Compound; Case; Theory; Remark; Result
reactant complex (RC) of the protolysis Sn(OH)₂Cl₂(g) + H₂O(g) → Sn(OH)₃Cl(g) + HCl(g); calculated as a singlet; ωB97X-D3(BJ); -; "entropy minus the summed entropies of the isolated reactants, all at 1 bar and 298 K -159.0 J/(mol K); net Hirshfeld charge on the first reactant moiety -0.20 e"
post-reaction complex of the ligand exchange In(CH₃)₃ + SiF₄ → In(CH₃)₂F + SiF₃CH₃ in the gas phase; calculated as a singlet; ωB97X-D3(BJ); -; "entropy minus the summed entropies of the isolated reactants, all at 1 bar and 298 K -158.4 J/(mol K); length of the extra indium-fluorine bond connecting the two reaction partners 2.30 Å; In-F MBO (additional reactant–reactant bond) 0.19; net Hirshfeld charge on the first reactant moiety 0.37 e"
the product complex of the gas-phase ligand exchange RuHCl3 + BH3 → RuH2Cl2 + BH2Cl; singlet; ωB97X-D3(BJ); a ground state's spin is unsure; entropy minus the summed entropies of the isolated reactants, all at 1 bar and 298 K -138.3 J/(mol K)
the reactant complex of the gas-phase oxidative addition RhCp(CO) + HF → RhHCpF(CO); singlet; ωB97X-D3(BJ); -; "entropy minus the summed entropies of the isolated reactants, all at 1 bar and 298 K -116.7 J/(mol K); net Hirshfeld charge on the first reactant moiety -0.12 e"
the product complex of the gas-phase protolysis TiH3I + H2 → TiH4 + HI; singlet; ωB97X-D3(BJ); -; "entropy minus the summed entropies of the isolated reactants, all at 1 bar and 298 K -91.6 J/(mol K); net Hirshfeld charge on the first reactant moiety 0.10 e"
reactant-side complex (gas-phase oxidative addition, IrCl₃ + H₂O → IrH(OH)Cl₃); on the triplet surface; ωB97X-D3(BJ); -; "entropy minus the summed entropies of the isolated reactants, all at 1 bar and 298 K -143.4 J/(mol K); net Hirshfeld charge on the first reactant moiety -0.28 e; sum of atomic spin populations over the first reactant 1.96"
an intermediate of the gas-phase ligand exchange Ti(CH3)Cl3 + Zn(C2H5)2 → Ti(C2H5)Cl3 + Zn(C2H5)(CH3); singlet, whose only reacting bonds are the old Ti-C and the new Ti-C, off the path; ωB97X-D3(BJ); -; "entropy minus the summed entropies of the isolated reactants, all at 1 bar and 298 K -162.4 J/(mol K); length of the shorter additional bond between the reactants (Cl-Zn) 2.29 Å; MBO(Cl–Zn) for the shorter additional inter-reactant bond 0.55; r(Cl-Zn) for the longer additional inter-reactant bond 2.32 Å; MBO(Cl–Zn) for the longer additional inter-reactant bond 0.51; net Hirshfeld charge on the first reactant moiety -0.20 e"
the reactant complex of the gas-phase insertion SnCl2 + SiF2 → Sn(SiClF2)Cl; singlet; ωB97X-D3(BJ); -; "entropy minus the summed entropies of the isolated reactants, all at 1 bar and 298 K -154.9 J/(mol K); length of the extra tin-fluorine bond connecting the two reaction partners 2.30 Å; Sn-F MBO (additional reactant–reactant bond) 0.24; net Hirshfeld charge on the first reactant moiety 0.10 e"
entrance-channel complex of the protolysis MoI₄(g) + CH₃CH(CH₃)OH(g) → Mo(CH₃CH(CH₃)O)I3(g) + HI(g); on the triplet surface; ωB97X-D3(BJ); -; "entropy minus the summed entropies of the isolated reactants, all at 1 bar and 298 K -166.1 J/(mol K); net Hirshfeld charge on the first reactant moiety -0.16 e; sum of atomic spin populations over the first reactant 1.95"
an intermediate of the gas-phase oxidative addition Ru(CH3)Cp(CO) + CH4 → RuH(CH3)2Cp(CO); singlet, with both the old and the new bonds; ωB97X-D3(BJ); -; "entropy minus the summed entropies of the isolated reactants, all at 1 bar and 298 K -130.8 J/(mol K); net Hirshfeld charge on the first reactant moiety -0.05 e"
the reactant complex of the gas-phase protolysis Al(CH3CH(CH3)O)(CH3)2 + CH3SH → Al(CH3S)(CH3)2 + CH3CH(CH3)OH; singlet; ωB97X-D3(BJ); -; "entropy minus the summed entropies of the isolated reactants, all at 1 bar and 298 K -179.6 J/(mol K); net Hirshfeld charge on the first reactant moiety -0.28 e"
gas-phase InHCl₂···BH₃ adduct formed prior to ligand exchange to InH₂Cl and BH₂Cl; calculated as a singlet; ωB97X-D3(BJ); -; "entropy minus the summed entropies of the isolated reactants, all at 1 bar and 298 K -142.2 J/(mol K); length of the extra indium-boron bond connecting the two reaction partners 2.32 Å; In-B MBO (additional reactant–reactant bond) 0.40; length of the extra hydrogen-boron bond connecting the two reaction partners 1.29 Å; H-B MBO (additional reactant–reactant bond) 0.59; net Hirshfeld charge on the first reactant moiety 0.20 e"
gas-phase HfH₃I···BH₃ adduct formed prior to ligand exchange to HfH₄ and BH₂I; calculated as a singlet; ωB97X-D3(BJ); -; "entropy minus the summed entropies of the isolated reactants, all at 1 bar and 298 K -143.6 J/(mol K); length of the extra hafnium-boron bond connecting the two reaction partners 2.27 Å; Hf-B MBO (additional reactant–reactant bond) 0.53; length of the extra hafnium-hydrogen bond connecting the two reaction partners 2.10 Å; Hf-H MBO (additional reactant–reactant bond) 0.30; length of the extra hydrogen-boron bond connecting the two reaction partners 1.26 Å"
an intermediate of the gas-phase protolysis PtH(CH3)(cod) + H2 → PtH2(cod) + CH4; "singlet, whose only reacting bonds are the old Pt-C and the new Pt-H; cod: 1,5-cyclooctadiene"; ωB97X-D3(BJ); -; "entropy minus the summed entropies of the isolated reactants, all at 1 bar and 298 K -129.8 J/(mol K); length of the extra platinum-hydrogen bond connecting the two reaction partners 1.56 Å; Pt-H MBO (additional reactant–reactant bond) 0.84; net Hirshfeld charge on the first reactant moiety 0.15 e"
product complex of the gas-phase oxygen transfer Ir(hfac)(CO)2 + N2O → IrO(hfac)(CO)2 + N2; "singlet; hfac: hexafluoroacetylacetonate"; ωB97X-D3(BJ); spin-contaminated; "entropy minus the summed entropies of the isolated reactants, all at 1 bar and 298 K -101.7 J/(mol K); net Hirshfeld charge on the first reactant moiety 0.34 e; magnitude of the fragment spin population of reactant 1 0.54"
gas-phase AlF₃···BBr₃ adduct formed prior to ligand exchange to AlBrF₂ and BBr₂F; calculated as a singlet; ωB97X-D3(BJ); -; "entropy minus the summed entropies of the isolated reactants, all at 1 bar and 298 K -141.3 J/(mol K); net Hirshfeld charge on the first reactant moiety -0.34 e"
reaction intermediate of RuH₂(PF₃)₃ + SiH₂Cl₂ → RuH₃(SiHCl₂)(PF₃)₃ (oxidative addition, gas phase); spin multiplicity 1, containing both the breaking and the forming bonds; ωB97X-D3(BJ); -; "entropy minus the summed entropies of the isolated reactants, all at 1 bar and 298 K -184.1 J/(mol K); length of the shorter additional bond between the reactants (H-Si) 2.02 Å; MBO(H–Si) for the shorter additional inter-reactant bond 0.23; r(H-Si) for the longer additional inter-reactant bond 2.05 Å; MBO(H–Si) for the longer additional inter-reactant bond 0.21; net Hirshfeld charge on the first reactant moiety 0.18 e"
reactant adduct of the vapor-phase abstraction step SiCl(CH₃)₃ + O → SiCl(CH₂)(CH₃)₂ + OH; on the triplet surface; ωB97X-D3(BJ); -; "entropy minus the summed entropies of the isolated reactants, all at 1 bar and 298 K -93.3 J/(mol K); net Hirshfeld charge on the first reactant moiety 0.00 e; sum of atomic spin populations over the first reactant 0.05"
post-reaction complex of the ligand exchange WH(CH₃)₅ + SiH₄ → WH₂(CH₃)₄ + SiH₃CH₃ in the gas phase; calculated as a singlet; ωB97X-D3(BJ); -; "entropy minus the summed entropies of the isolated reactants, all at 1 bar and 298 K -163.6 J/(mol K); length of the extra tungsten-silicon bond connecting the two reaction partners 2.67 Å; W-Si MBO (additional reactant–reactant bond) 0.59; length of the extra tungsten-hydrogen bond connecting the two reaction partners 1.74 Å; W-H MBO (additional reactant–reactant bond) 0.60; length of the extra hydrogen-silicon bond connecting the two reaction partners 1.79 Å"
product complex of the gas-phase protolysis Pt(MeCp)(CH3)3 + CH3SH → Pt(CH3S)(CH3)3 + MeCpH; "singlet; MeCpH: 1-methylcyclopentadiene"; ωB97X-D3(BJ); -; "entropy minus the summed entropies of the isolated reactants, all at 1 bar and 298 K -180.3 J/(mol K); net Hirshfeld charge on the first reactant moiety 0.20 e"
an intermediate of the gas-phase ligand exchange Nb(N(CH3)2)5 + AlH(CH3)2 → NbH(N(CH3)2)4 + Al(N(CH3)2)(CH3)2; singlet, with both the old and the new bonds; ωB97X-D3(BJ); -; "entropy minus the summed entropies of the isolated reactants, all at 1 bar and 298 K -214.4 J/(mol K); length of the extra niobium-aluminum bond connecting the two reaction partners 2.93 Å; Nb-Al MBO (additional reactant–reactant bond) 0.13; net Hirshfeld charge on the first reactant moiety 0.19 e"
the reactant complex of the gas-phase protolysis Mo(CH3O)2Cl2 + CH3OH → Mo(CH3O)3Cl + HCl; triplet; ωB97X-D3(BJ); -; "entropy minus the summed entropies of the isolated reactants, all at 1 bar and 298 K -170.2 J/(mol K); net Hirshfeld charge on the first reactant moiety -0.21 e; sum of atomic spin populations over the first reactant 1.96"